formula & space group & functional & remark & ΔHf [eV/atom] \\
\hline
Cu2HgSnSSe3 & Aem2 & DFT-PBEsol & - & -0.25 \\
Ga5Al2As5Sb2 & R3m & DFT-PBEsol & - & -0.25 \\
Au4Ga3Bi3 & P3m1 & PET-OMAD-S (machine-learned potential) & - & -0.10 \\
Ge2Si2C & Imm2 & WC & doubtful: it includes the strain energy of another functional's geometry & 0.40 \\
AuCu2GaS4 & Ama2 & DFT-r2SCAN & - & -0.38 \\
LuYO4 & Cm & DFT-r2SCAN & - & -3.27 \\
NiPtCu12 & P-1 & DFT-HSE06 & - & -0.03 \\
Ni2CoSn & F-43m & RPA@PBEsol & doubtful: it includes the strain energy of another functional's geometry & -0.03 \\
Ba3Lu2O6 & I4/mmm & LAK & doubtful: the cell isn't fully relaxed & -3.31 \\
RbTmO2 & R-3m & DFT-PBEsol & - & -2.53 \\
Ga3AlAs4 & Cm & PBEsol+D3 & doubtful: it includes the strain energy of another functional's geometry & -0.33 \\
Mn4NiAl5 & P4/mmm & DFT-r2SCAN & - & -0.39 \\